scalar-relativistic r2SCAN run on B + Nb system (two neutral atoms in free space), minimum-energy electronic state among those found finished: energy of the HOMO with the atoms 0.4 Å apart = -4.29 eV, energy of the HOMO with the atoms 0.45 Å apart = -3.86 eV, energy of the HOMO with the atoms 0.5 Å apart = -3.44 eV, energy of the HOMO with the atoms 0.6 Å apart = -2.92 eV, energy of the HOMO with the atoms 0.7 Å apart = -2.82 eV, energy of the HOMO with the atoms 0.8 Å apart = -2.81 eV
scalar-relativistic r2SCAN run on Ar + Nb system (two neutral atoms in free space), minimum-energy electronic state among those found finished: energy of the HOMO with the atoms 0.6 Å apart = -4.57 eV, energy of the HOMO with the atoms 0.7 Å apart = -3.72 eV, energy of the HOMO with the atoms 0.8 Å apart = -4.28 eV, energy of the HOMO with the atoms 0.9 Å apart = -4.56 eV, energy of the HOMO with the atoms 1 Å apart = -3.79 eV, energy of the HOMO with the atoms 1.1 Å apart = -4.46 eV